Calculated properties

formula  space group  theory  Re spin moment [Bohr magnetons]
Cd₂Re₂O₇  Fd-3m  r²SCAN+D4  0.90